Calculated properties

We ran TASK on interstitial nitrogen near the interface of SiO2 on Si3N4 (host a-SiO2, depth from interface 1: 1.2 Å, bonded neighbors: 1 N at q = +3, 3 Si at q = -3) (remark: one site in one model; one charge is only metastable; its rebonding leaves an atom further out short of a bond; not converged with the cell's size; the same calculation in HSE06 missed its lab check) and found that its (+3/+2) charge transition level above the a-Si3N4 VBM is -1.27 eV.